Simulation summary

Ba4PtAg2 (P-1), neutral antisite silver on the platinum sublattice, 35-atom supercell, elemental reference states by MS0 (remark: doubtful: it includes the strain energy of another functional's geometry) => E_form 1.26 eV
ordered In0.625Ga0.375Te (I4/mmm), neutral gallium vacancy (site 2 of 2), 32-atom supercell, elemental reference states by r2SCAN meta-GGA => E_form -0.03 eV
Hf3GeO8 (P2/m), neutral hafnium vacancy (site 2 of 2), 24-atom supercell, elemental reference states by GGA-PBEsol => E_form 17.09 eV
W2TiMoTe8 (P-6m2), neutral antisite titanium on the tungsten sublattice, 36-atom supercell, elemental reference states by r2SCAN meta-GGA (remark: doubtful: it includes the strain energy of another functional's geometry) => E_form -1.32 eV
ordered Hf0.75Ti0.25S0.5Se1.5 (P3m1), neutral hafnium vacancy (site 1 of 3), 48-atom supercell, elemental reference states by r2SCAN+D3(BJ) => E_form 7.83 eV
MgCe2Si2 (P4/mbm), neutral magnesium vacancy, 30-atom supercell, elemental reference states by MACE-MPA-0 (machine-learned potential) => E_form 1.45 eV
Ca2CrPO7 (Cm), neutral fluorine interstitial, 33-atom supercell, elemental reference states by r2SCAN meta-GGA => E_form -2.24 eV
Si6GeSn5 (Cm), neutral antisite silicon on the tin sublattice (site 4 of 5), 36-atom supercell, elemental reference states by AM05 (remark: doubtful: it includes the strain energy of another functional's geometry) => E_form -0.16 eV
ordered Sc0.4In0.4Ga0.2N (R-3m), neutral nitrogen vacancy (next to 6 In), 30-atom supercell, elemental reference states by r2SCAN meta-GGA => E_form 2.36 eV
FeCo3 (P4/nmm), neutral cobalt vacancy (next to 9 Co and 5 Fe), Fe-rich limit, 32-atom supercell by r2SCAN+rVV10 => E_form 1.93 eV
Mg2Au (Pnma), neutral antisite magnesium on the gold sublattice, Au-rich limit, 24-atom supercell by PET-OMAD-S (machine-learned potential) => E_form 2.48 eV
MgCd6ZnSe8 (I-4m2), neutral Cd vacancy, 32-atom cell, from the pure elements by r2SCAN+D3(BJ)-ATM (remark: doubtful) => E_form 3.82 eV
TaMo3S7Te (P3m1), neutral antisite tantalum on the molybdenum sublattice (site 3 of 3), 36-atom supercell, elemental reference states by HSE06 hybrid DFT (remark: doubtful: it includes the strain energy of another functional's geometry) => E_form -0.79 eV
CaPt3Cu2 (P6/mmm), neutral antisite calcium on the copper sublattice, 36-atom supercell, elemental reference states by SevenNet-l3i5 (machine-learned potential) => E_form -0.06 eV
ordered WS0.5Se1.5 (Imm2), neutral lithium interstitial, 24-atom supercell, elemental reference states by HSE06 hybrid DFT (remark: doubtful: it includes the strain energy of another functional's geometry) => E_form 0.03 eV
ZrIr2Cu (P4/mmm), neutral zirconium vacancy, 32-atom supercell, elemental reference states by SevenNet-l3i5 (machine-learned potential) => E_form 4.62 eV
BaPtN (P4_2/mmc), neutral oxygen interstitial, 24-atom supercell, elemental reference states by r2SCAN meta-GGA (remark: doubtful) => E_form -1.64 eV
NbPt12Al3 (P4/mmm), neutral antisite platinum on the aluminum sublattice (site 2 of 2), 32-atom supercell, elemental reference states by r2SCAN meta-GGA (remark: doubtful) => E_form 3.10 eV
Y2Ru3CoSi4 (P-4m2), neutral interstitial yttrium, 30-atom supercell, elemental reference states by BEEF-vdW (remark: doubtful: it includes the strain energy of another functional's geometry) => E_form 5.88 eV
Pb3S2Se (Cm), neutral Se vacancy (site 2 of 2), 36-atom cell, from the pure elements by r2SCAN meta-GGA (remark: doubtful) => E_form 2.33 eV
BaPdBiSb (P21/m), neutral Ba vacancy, 32-atom cell, from the pure elements by GGA-PBEsol => E_form 3.50 eV
Cd6HgS5Se2 (R3m), neutral cadmium vacancy (site 6 of 6), 42-atom supercell, elemental reference states by PET-MAD-S 1.6+D3(BJ) (machine-learned potential) => E_form 4.20 eV
AcZn2VN4 (I-42m), neutral N vacancy, 32-atom cell, from the pure elements by GGA-PBEsol => E_form 2.24 eV
K2NaSbO4 (I-4), neutral Sb vacancy, 32-atom cell, from the pure elements by WC (remark: doubtful: it includes the strain energy of another functional's geometry) => E_form 9.82 eV
FrRb3Se2 (P-4m2), neutral francium vacancy, 24-atom supercell, elemental reference states by LAK (remark: doubtful: it includes the strain energy of another functional's geometry) => E_form 2.60 eV
SiP2O7 (P2_1/c), neutral interstitial oxygen, 40-atom supercell, elemental reference states by GGA-PBEsol => E_form 2.76 eV
Ga6AlN7 (Cm), neutral N vacancy (site 3 of 7), 28-atom cell, from the pure elements by HSE06 hybrid DFT (remark: doubtful: it includes the strain energy of another functional's geometry) => E_form 4.56 eV
HfCuZn (P-6m2), neutral antisite copper on the hafnium sublattice, 36-atom supercell, elemental reference states by HSE06 hybrid DFT (remark: doubtful: it includes the strain energy of another functional's geometry) => E_form 0.78 eV
Ta3As (P1), neutral C interstitial, 32-atom cell, As-rich by HSE06 hybrid DFT (remark: doubtful: it includes the strain energy of another functional's geometry) => E_form 0.68 eV
IrNi3Si4 (R3), neutral iridium vacancy, 32-atom supercell, elemental reference states by AM05 (remark: doubtful: it includes the strain energy of another functional's geometry) => E_form 2.20 eV
In2B2PAs3 (Cm), neutral As vacancy (next to 2 B), 32-atom cell, from the pure elements by GGA-PBEsol => E_form 0.65 eV
Hf2TaS3Se3 (P3m1), neutral antisite sulfur on the hafnium sublattice (site 1 of 2), 36-atom supercell, elemental reference states by r2SCAN+D3(BJ) => E_form 6.23 eV